α-NaFeO2-type SrHfN2 by r2SCAN+rVV10 -> magnetic moment per atom 0.00 Bohr magnetons per atom
α-molybdenum disilicide (space group No. 139) by DFT-r2SCAN -> magnetic moment per atom 0.00 Bohr magnetons per atom
Mn3FeP4 (space group No. 6) by DFT-r2SCAN -> magnetic moment per atom 0.00 Bohr magnetons per atom
SrCd4Sn2 (space group No. 136) by DFT-r2SCAN -> magnetic moment per atom 0.00 Bohr magnetons per atom
Y2Cr2C3 (space group No. 12) by DFT-r2SCAN -> magnetic moment per atom 0.00 Bohr magnetons per atom
Ti3GeO8 (space group P2/m) by DFT-r2SCAN -> magnetic moment per atom 0.00 Bohr magnetons per atom
Ba2SrO3 (space group No. 164) by DFT-r2SCAN -> magnetic moment per atom 0.00 Bohr magnetons per atom
Hf5O2 (space group No. 15) by DFT-r2SCAN -> magnetic moment per atom 0.00 Bohr magnetons per atom